First-principles data

[HSE06 + transition-state theory with a kT/h prefactor] a-HfO2/a-SiO2 interface with a nearby oxygen vacancy, 0.3 Å into the amorphous SiO2 from interface 2, total charge +1, reaction: H in the O vacancy → the vacancy + H on a nearby anion (remark: one path at one site in one model; not checked against measurements): log10 of the ZPE-corrected forward rate constant in s⁻¹ at 125 °C = -15.8, log10 of the ZPE-corrected forward rate constant in s⁻¹ at 400 °C = -3.8
[HSE06 + transition-state theory with a kT/h prefactor] near-interface V_N, SiO2 on the polar faces of Al0.25Ga0.75N, 0.7 Å into the Al0.25Ga0.75N from interface 2, the N face, (000-1), of Al0.25Ga0.75N against SiO2, total charge +2, reaction: H in the N vacancy → the vacancy + H on a nearby anion (remark: one path at one site in one model; may include a change elsewhere in the stack; not checked against measurements): log10 of the ZPE-corrected forward rate constant in s⁻¹ at 125 °C = -5.7, log10 of the ZPE-corrected forward rate constant in s⁻¹ at 400 °C = 2.2
[r2SCAN+rVV10 + transition-state theory with a kT/h prefactor] N3≡Ga• dangling bond near the SiO2/GaN polar-face interfaces, 0.7 Å into the GaN from interface 1, the Ga face, (0001), of GaN against SiO2, total charge 0, reaction: Ga-Cl + H2O → Ga-OH + HCl (remark: one path at one site in one model; not checked against measurements): log10 of the ZPE-corrected forward rate constant in s⁻¹ at 125 °C = -11.6, log10 of the ZPE-corrected forward rate constant in s⁻¹ at 400 °C = -1.4, log10 of the ZPE-corrected reverse rate constant in s⁻¹ at 125 °C = 7.9, log10 of the ZPE-corrected reverse rate constant in s⁻¹ at 400 °C = 10.2
[HISS + transition-state theory with a kT/h prefactor] an N vacancy near the interface of pseudomorphic Al0.5Ga0.5N on GaN(0001), 1.6 Å into the GaN from interface 1, the Ga face, (0001), of GaN against Al0.5Ga0.5N, total charge +2, reaction: H in the N vacancy → the vacancy + H on a nearby anion (remark: one path at one site in one model; not checked against measurements): log10 of the ZPE-corrected forward rate constant in s⁻¹ at 125 °C = -20.3, log10 of the ZPE-corrected forward rate constant in s⁻¹ at 400 °C = -6.5, log10 of the ZPE-corrected reverse rate constant in s⁻¹ at 125 °C = 1.1, log10 of the ZPE-corrected reverse rate constant in s⁻¹ at 400 °C = 6.2
[r2SCAN+rVV10 + transition-state theory with a kT/h prefactor] Ge dangling bond back-bonded to three Ge atoms near the GeO2/Ge(001) interface, 1.5 Å into the Ge from interface 2, total charge 0, reaction: Ge• + NH3 → Ge-NH2 + H (remark: one path at one site in one model; the bonds that change differ from those named; the released atom ends up bonded, not free; not checked against measurements): log10 of the ZPE-corrected forward rate constant in s⁻¹ at 125 °C = -2.2, log10 of the ZPE-corrected forward rate constant in s⁻¹ at 400 °C = 4.2
[r2SCAN + transition-state theory with a kT/h prefactor] •Ge≡Si3 dangling-bond center close to the SiO2/relaxed Si0.75Ge0.25(001) interface, 0.5 Å into the Si0.75Ge0.25 from interface 2, total charge 0, reaction: Ge• + HF → Ge-F + H (remark: one path at one site in one model; the released atom ends up bonded, not free; not checked against measurements): log10 of the ZPE-corrected forward rate constant in s⁻¹ at 125 °C = -1.4, log10 of the ZPE-corrected forward rate constant in s⁻¹ at 400 °C = 4.7
[r2SCAN + transition-state theory with a kT/h prefactor] intact O site in the near-interface region of HfO2 on Si(001), 1.2 Å into the amorphous HfO2 from interface 2, the lower (001) face of Si against HfO2, total charge +1, reaction: H in a bond of the channel → H on the interface's O (remark: one path at one site in one model; the reactants have a lower arrangement; not checked against measurements): log10 of the ZPE-corrected forward rate constant in s⁻¹ at 125 °C = 0.2, log10 of the ZPE-corrected forward rate constant in s⁻¹ at 400 °C = 5.6
[HISS + transition-state theory with a kT/h prefactor] V_O defect in the interface region of SiO2 on Si(110), 0.7 Å into the amorphous SiO2 from interface 1, total charge 0, reaction: Si-Si + H2 → Si-H + H-Si (remark: one path at one site in one model; may include a change elsewhere in the stack; not checked against measurements): log10 of the ZPE-corrected forward rate constant in s⁻¹ at 125 °C = -6.7, log10 of the ZPE-corrected forward rate constant in s⁻¹ at 400 °C = 1.6, log10 of the ZPE-corrected reverse rate constant in s⁻¹ at 125 °C = -20.8, log10 of the ZPE-corrected reverse rate constant in s⁻¹ at 400 °C = -6.8
[HSE06 + transition-state theory with a kT/h prefactor] O vacancy in the near-interface region of Al-doped HfO2/SiO2 on Si(001), 2.3 Å into the amorphous SiO2 from interface 2, the first interface of SiO2 with HfO2, total charge 0, reaction: Si-Si + H2 → Si-H + H-Si (remark: one path at one site in one model; an end point may not be fully relaxed; the path dips below its start; not checked against measurements): log10 of the ZPE-corrected forward rate constant in s⁻¹ at 125 °C = -10.8, log10 of the ZPE-corrected forward rate constant in s⁻¹ at 400 °C = -0.9
[HISS + transition-state theory with a kT/h prefactor] an As dangling bond (backed by one As, one Ga and one In) near the interface of Al2O3 on As-terminated In0.5Ga0.5As(001), 1.3 Å into the In0.5Ga0.5As from interface 1, the upper As-terminated (001) face of In0.5Ga0.5As against Al2O3, total charge 0, reaction: As-H → bare As + H on a nearby anion (remark: one path at one site in one model; not checked against measurements): log10 of the ZPE-corrected forward rate constant in s⁻¹ at 125 °C = -14.1, log10 of the ZPE-corrected forward rate constant in s⁻¹ at 400 °C = -2.8
[HSE06 + transition-state theory with a kT/h prefactor] Si₂Ge≡Si• centre near the interface of SiO2 on Si0.5Ge0.5(001) pseudomorphically strained to Si, 0.8 Å into the Si0.5Ge0.5 from interface 2, total charge 0, reaction: Si-H + H′2 → Si-H′ + HH′ (remark: one path at one site in one model; this method missed its lab check): log10 of the ZPE-corrected forward rate constant in s⁻¹ at 125 °C = -16.7, log10 of the ZPE-corrected forward rate constant in s⁻¹ at 400 °C = -4.4, log10 of the ZPE-corrected reverse rate constant in s⁻¹ at 125 °C = -11.7, log10 of the ZPE-corrected reverse rate constant in s⁻¹ at 400 °C = -1.4